First-principles data

With rev-vdW-DF2, we obtain for the reaction [RhCl(PF3)2]2(g) → 2 Rh(s) + 4 PF3(g) + Cl2(g) (remark: this method missed its lab check, putting depositions too far uphill) an electronic energy of reaction of 3.83 eV, a Gibbs free energy of reaction at 200 °C and 1 bar partial pressure of each gas of 0.51 eV, a Gibbs free energy of reaction at 300 °C and 1 bar partial pressure of each gas of -0.11 eV and a Gibbs free energy of reaction at 400 °C and 1 bar partial pressure of each gas of -0.72 eV.
With RPBE//rev-vdW-DF2, we obtain for the reaction Ru(acac)3(g) + 12 O2(g) → Ru(s) + 15 CO2(g) + 21/2 H2(g) (acac: acetylacetonate) (remark: this method missed its lab check, putting depositions too far uphill) an electronic energy of reaction of -46.35 eV, a Gibbs free energy of reaction at 200 °C and 1 bar partial pressure of each gas of -55.26 eV, a Gibbs free energy of reaction at 300 °C and 1 bar partial pressure of each gas of -56.75 eV and a Gibbs free energy of reaction at 400 °C and 1 bar partial pressure of each gas of -58.27 eV.
Calculations on the reaction 3/2 RhSi(s) + Rh(C2H4)2Cp(g) → 1/2 Rh5Si3(s) + 23/4 C(s) + 13/4 CH4(g) with optB88-vdW//rev-vdW-DF2 (remark: this method missed its lab check, putting depositions too far uphill) yield an electronic energy of reaction of -5.30 eV, a Gibbs free energy of reaction at 200 °C and 1 bar partial pressure of each gas of -6.63 eV, a Gibbs free energy of reaction at 300 °C and 1 bar partial pressure of each gas of -6.89 eV and a Gibbs free energy of reaction at 400 °C and 1 bar partial pressure of each gas of -7.13 eV.
Calculations on the reaction Co(CH2CHCH2)(CO)3(g) → Co(s) + C2H4(g) + 1/2 C2H2(g) + 3 CO(g) with optB88-vdW//rev-vdW-DF2 (remark: this method missed its lab check, putting depositions too far uphill) yield an electronic energy of reaction of 3.69 eV, a Gibbs free energy of reaction at 200 °C and 1 bar partial pressure of each gas of 0.99 eV, a Gibbs free energy of reaction at 300 °C and 1 bar partial pressure of each gas of 0.48 eV and a Gibbs free energy of reaction at 400 °C and 1 bar partial pressure of each gas of -0.02 eV.
Calculations on the reaction 1/2 RuSi(s) + SiH3N(CH3)2(g) → 1/4 Ru2Si3(s) + 1/4 Si3N4(s) + 1/2 H2(g) + 2 CH4(g) with rev-vdW-DF2 (remark: not checked against measurements) yield an electronic energy of reaction of -3.24 eV, a Gibbs free energy of reaction at 200 °C and 1 bar partial pressure of each gas of -3.90 eV, a Gibbs free energy of reaction at 300 °C and 1 bar partial pressure of each gas of -4.04 eV and a Gibbs free energy of reaction at 400 °C and 1 bar partial pressure of each gas of -4.17 eV.
Calculations on the reaction 3/2 NiAl(s) + Ni(CH2CHCH2)2(g) → 1/2 Ni5Al3(s) + 7/2 C(s) + 5/2 CH4(g) with rev-vdW-DF2 (remark: this method missed its lab check, putting depositions too far uphill) yield an electronic energy of reaction of -4.17 eV, a Gibbs free energy of reaction at 200 °C and 1 bar partial pressure of each gas of -4.91 eV, a Gibbs free energy of reaction at 300 °C and 1 bar partial pressure of each gas of -5.05 eV and a Gibbs free energy of reaction at 400 °C and 1 bar partial pressure of each gas of -5.19 eV.
Calculations on the reaction Mo(C6H6)(CO)3(g) + 3/2 O2(g) → Mo(s) + C6H6(g) + 3 CO2(g) with RPBE//rev-vdW-DF2 (remark: this method missed its lab check, putting depositions too far uphill) yield an electronic energy of reaction of -7.30 eV, a Gibbs free energy of reaction at 200 °C and 1 bar partial pressure of each gas of -8.02 eV, a Gibbs free energy of reaction at 300 °C and 1 bar partial pressure of each gas of -8.17 eV and a Gibbs free energy of reaction at 400 °C and 1 bar partial pressure of each gas of -8.33 eV.
Calculations on the reaction 2/11 Ir(s) + Zn(C2H5)2(g) → 1/11 Ir2Zn11(s) + 3/2 C(s) + 5/2 CH4(g) with r2SCAN+rVV10//rev-vdW-DF2 (remark: this method missed its lab check, putting depositions too far uphill) yield an electronic energy of reaction of -2.74 eV, a Gibbs free energy of reaction at 200 °C and 1 bar partial pressure of each gas of -3.51 eV, a Gibbs free energy of reaction at 300 °C and 1 bar partial pressure of each gas of -3.65 eV and a Gibbs free energy of reaction at 400 °C and 1 bar partial pressure of each gas of -3.79 eV.
Calculations on TiSi2(s) formation via TiCl4(g) + 4/3 Si3H8(g) → TiSi2(s) + 2 SiCl2(g) + 16/3 H2(g) with rev-vdW-DF2 (remark: this method missed its lab check, putting depositions too far uphill) yield an electronic energy of reaction of 2.11 eV, a Gibbs free energy of reaction at 200 °C and 1 bar partial pressure of each gas of -0.83 eV, a Gibbs free energy of reaction at 300 °C and 1 bar partial pressure of each gas of -1.38 eV and a Gibbs free energy of reaction at 400 °C and 1 bar partial pressure of each gas of -1.93 eV.
With RPBE//rev-vdW-DF2, we obtain for the reaction NbBr5(gas) + 9/2 SiH3CH3(gas) ⟶ NbSi2(solid) + 5/2 SiBr2(gas) + 27/4 H2(gas) + 9/2 CH3(gas) (remark: this method missed its lab check, putting depositions too far uphill) an electronic energy of reaction of 10.71 eV, a Gibbs free energy of reaction at 200 °C and 1 bar partial pressure of each gas of 4.74 eV, a Gibbs free energy of reaction at 300 °C and 1 bar partial pressure of each gas of 3.67 eV and a Gibbs free energy of reaction at 400 °C and 1 bar partial pressure of each gas of 2.59 eV.
Calculations on the reaction Co(acac)2(g) + AlI3(g) → CoAl(s) + 2 CH3CHCH2(g) + 11/3 CO(g) + 3/2 I2(g) + 1/3 CH4(g) + 1/3 H2O(g) (acac: acetylacetonate) with RPBE//rev-vdW-DF2 (remark: this method missed its lab check, putting depositions too far uphill) yield an electronic energy of reaction of 4.66 eV, a Gibbs free energy of reaction at 200 °C and 1 bar partial pressure of each gas of -0.12 eV, a Gibbs free energy of reaction at 300 °C and 1 bar partial pressure of each gas of -1.02 eV and a Gibbs free energy of reaction at 400 °C and 1 bar partial pressure of each gas of -1.91 eV.
With RPBE//rev-vdW-DF2, we obtain for the reaction 2 Co(CH2CHCH2)(CO)3(g) + 9 AlH3(N(CH3)3)(g) → Co2Al9(s) + 9 N(CH3)3(g) + 2 CH3CHCH2(g) + 6 CO(g) + 25/2 H2(g) (remark: this method missed its lab check, putting depositions too far uphill) an electronic energy of reaction of -2.13 eV, a Gibbs free energy of reaction at 200 °C and 1 bar partial pressure of each gas of -13.92 eV, a Gibbs free energy of reaction at 300 °C and 1 bar partial pressure of each gas of -16.22 eV and a Gibbs free energy of reaction at 400 °C and 1 bar partial pressure of each gas of -18.52 eV.
Calculations on the reaction 31 Mo(s) + Mo(PhEt)2(g) → 16 Mo2C(s) + 10 H2(g) (PhEt: ethylbenzene) with optB88-vdW//rev-vdW-DF2 (remark: this method missed its lab check, putting depositions too far uphill) yield an electronic energy of reaction of -8.04 eV, a Gibbs free energy of reaction at 200 °C and 1 bar partial pressure of each gas of -15.63 eV, a Gibbs free energy of reaction at 300 °C and 1 bar partial pressure of each gas of -16.67 eV and a Gibbs free energy of reaction at 400 °C and 1 bar partial pressure of each gas of -17.76 eV.
With r2SCAN+rVV10//rev-vdW-DF2, we obtain for the reaction PtSi(s) + Pt(CH3)2(cod)(g) → Pt2Si(s) + 11/2 C(s) + 9/2 CH4(g) (cod: 1,5-cyclooctadiene) (remark: this method missed its lab check, putting depositions too far uphill) an electronic energy of reaction of -5.54 eV, a Gibbs free energy of reaction at 200 °C and 1 bar partial pressure of each gas of -7.97 eV, a Gibbs free energy of reaction at 300 °C and 1 bar partial pressure of each gas of -8.42 eV and a Gibbs free energy of reaction at 400 °C and 1 bar partial pressure of each gas of -8.86 eV.
Calculations on the reaction Ir(C2H4)2Cp(g) + 9 NH3(g) → Ir(s) + 9 HCN(g) + 31/2 H2(g) with optB88-vdW//rev-vdW-DF2 (remark: this method missed its lab check, putting depositions too far uphill) yield an electronic energy of reaction of 17.12 eV, a Gibbs free energy of reaction at 200 °C and 1 bar partial pressure of each gas of 4.45 eV, a Gibbs free energy of reaction at 300 °C and 1 bar partial pressure of each gas of 2.54 eV and a Gibbs free energy of reaction at 400 °C and 1 bar partial pressure of each gas of 0.58 eV.
With optB88-vdW//rev-vdW-DF2, we obtain for the reaction TiBr4(g) + 3 Al(CH3)3(g) → Al3Ti(s) + 5/2 C2H6(g) + 4 CH3Br(g) (remark: this method missed its lab check, putting depositions too far uphill) an electronic energy of reaction of 2.79 eV, a Gibbs free energy of reaction at 200 °C and 1 bar partial pressure of each gas of 2.51 eV, a Gibbs free energy of reaction at 300 °C and 1 bar partial pressure of each gas of 2.40 eV and a Gibbs free energy of reaction at 400 °C and 1 bar partial pressure of each gas of 2.31 eV.
Calculations on the reaction Ni(CH2CHCH2)Cp(g) + 2 SiH4(g) → NiSi2(s) + 4 C2H2(g) + 5 H2(g) with optB88-vdW//rev-vdW-DF2 (remark: this method missed its lab check, putting depositions too far uphill) yield an electronic energy of reaction of 6.80 eV, a Gibbs free energy of reaction at 200 °C and 1 bar partial pressure of each gas of 2.27 eV, a Gibbs free energy of reaction at 300 °C and 1 bar partial pressure of each gas of 1.46 eV and a Gibbs free energy of reaction at 400 °C and 1 bar partial pressure of each gas of 0.62 eV.
Calculations on the reaction 3 AlH3(N(CH3)3)(g) + 1/2 [Cu(Me-amd)]2(g) → CuAl2(s) + AlH2(Me-amd)(g) + 3 N(CH3)3(g) + 7/2 H2(g) (Me-amd: N,N'-dimethylacetamidinate) with rev-vdW-DF2 (remark: this method missed its lab check, putting depositions too far uphill) yield an electronic energy of reaction of -1.57 eV, a Gibbs free energy of reaction at 200 °C and 1 bar partial pressure of each gas of -4.25 eV, a Gibbs free energy of reaction at 300 °C and 1 bar partial pressure of each gas of -4.77 eV and a Gibbs free energy of reaction at 400 °C and 1 bar partial pressure of each gas of -5.29 eV.
Calculations on the reaction Ni(EtCp)2(g) + Al(CH3)3(g) → NiAl(s) + 2 cyclo[C(CHCH3)CHCHCHCH](g) + 3/8 CH3CCH(g) + H2(g) + 15/8 CH4(g) with optB88-vdW//rev-vdW-DF2 (remark: this method missed its lab check, putting depositions too far uphill) yield an electronic energy of reaction of 0.03 eV, a Gibbs free energy of reaction at 200 °C and 1 bar partial pressure of each gas of -2.12 eV, a Gibbs free energy of reaction at 300 °C and 1 bar partial pressure of each gas of -2.51 eV and a Gibbs free energy of reaction at 400 °C and 1 bar partial pressure of each gas of -2.89 eV.
With r2SCAN+rVV10//rev-vdW-DF2, we obtain for the reaction W((CH3)3CN)2(N(CH3)2)2(g) → W(s) + 3/2 CH3C(CH2)CH3(g) + 2 CH3NCH2(g) + 2 HCN(g) + 3 H2(g) (remark: this method missed its lab check, putting depositions too far uphill) an electronic energy of reaction of 8.10 eV, a Gibbs free energy of reaction at 200 °C and 1 bar partial pressure of each gas of 1.75 eV, a Gibbs free energy of reaction at 300 °C and 1 bar partial pressure of each gas of 0.64 eV and a Gibbs free energy of reaction at 400 °C and 1 bar partial pressure of each gas of -0.47 eV.
Calculations on the reaction IrH(PF3)4(g) + 5 AlH3(N(CH3)3)(g) → IrAl(s) + 4 AlF3(g) + 5 N(CH3)3(g) + 2 H2(g) + 4 PH3(g) with r2SCAN+rVV10//rev-vdW-DF2 (remark: this method missed its lab check, putting depositions too far uphill) yield an electronic energy of reaction of -8.41 eV, a Gibbs free energy of reaction at 200 °C and 1 bar partial pressure of each gas of -15.11 eV, a Gibbs free energy of reaction at 300 °C and 1 bar partial pressure of each gas of -16.43 eV and a Gibbs free energy of reaction at 400 °C and 1 bar partial pressure of each gas of -17.73 eV.
With optB88-vdW//rev-vdW-DF2, we obtain for the reaction 1/2 IrAl(s) + Al(C2H5)3(g) → 1/2 IrAl3(s) + 9/4 C(s) + 15/4 CH4(g) (remark: this method missed its lab check, putting depositions too far uphill) an electronic energy of reaction of -2.45 eV, a Gibbs free energy of reaction at 200 °C and 1 bar partial pressure of each gas of -3.96 eV, a Gibbs free energy of reaction at 300 °C and 1 bar partial pressure of each gas of -4.24 eV and a Gibbs free energy of reaction at 400 °C and 1 bar partial pressure of each gas of -4.51 eV.
With rev-vdW-DF2, we obtain for the reaction of gaseous WO2Cl2 with 10 SiH3Cl(g) to give solid WSi2, 6 SiCl2(g), 2 SiO(g) and 15 H2(g) (remark: this method missed its lab check, putting depositions too far uphill) an electronic energy of reaction of 8.41 eV, a Gibbs free energy of reaction at 200 °C and 1 bar partial pressure of each gas of 0.64 eV, a Gibbs free energy of reaction at 300 °C and 1 bar partial pressure of each gas of -0.80 eV and a Gibbs free energy of reaction at 400 °C and 1 bar partial pressure of each gas of -2.25 eV.
With r2SCAN+rVV10//rev-vdW-DF2, we obtain for the reaction Co(CO)3(NO)(g) + 4 SiH2I2(g) → CoSi2(s) + 2 SiI4(g) + 3 CO(g) + 4 H2(g) + NO(g) (remark: this method missed its lab check, putting depositions too far uphill) an electronic energy of reaction of 2.10 eV, a Gibbs free energy of reaction at 200 °C and 1 bar partial pressure of each gas of -0.79 eV, a Gibbs free energy of reaction at 300 °C and 1 bar partial pressure of each gas of -1.32 eV and a Gibbs free energy of reaction at 400 °C and 1 bar partial pressure of each gas of -1.86 eV.
With RPBE//rev-vdW-DF2, we obtain for the reaction 3 Mo(CO)6(g) + SiH3CH3(g) → Mo3Si(s) + 18 CO(g) + H2(g) + CH4(g) (remark: this method missed its lab check, putting depositions too far uphill) an electronic energy of reaction of 12.07 eV, a Gibbs free energy of reaction at 200 °C and 1 bar partial pressure of each gas of 0.40 eV, a Gibbs free energy of reaction at 300 °C and 1 bar partial pressure of each gas of -1.83 eV and a Gibbs free energy of reaction at 400 °C and 1 bar partial pressure of each gas of -4.03 eV.
Calculations on the reaction Ni(PF3)4(g) + SiH3N(CH3)2(g) → NiSi(s) + 4 PF3(g) + CH3NCH2(g) + 2 H2(g) with RPBE//rev-vdW-DF2 (remark: this method missed its lab check, putting depositions too far uphill) yield an electronic energy of reaction of 1.71 eV, a Gibbs free energy of reaction at 200 °C and 1 bar partial pressure of each gas of -2.17 eV, a Gibbs free energy of reaction at 300 °C and 1 bar partial pressure of each gas of -2.87 eV and a Gibbs free energy of reaction at 400 °C and 1 bar partial pressure of each gas of -3.56 eV.
Calculations on the reaction Ta((CH3)3CN)(N(CH3)2)3(g) + 2 SiCl4(g) + 1/2 H2(g) → TaSi2(s) + CH3C(CH2)CH3(g) + 2 CH3NCH2(g) + 2 HCN(g) + 8 HCl(g) with RPBE//rev-vdW-DF2 (remark: this method missed its lab check, putting depositions too far uphill) yield an electronic energy of reaction of 10.94 eV, a Gibbs free energy of reaction at 200 °C and 1 bar partial pressure of each gas of 3.09 eV, a Gibbs free energy of reaction at 300 °C and 1 bar partial pressure of each gas of 1.68 eV and a Gibbs free energy of reaction at 400 °C and 1 bar partial pressure of each gas of 0.27 eV.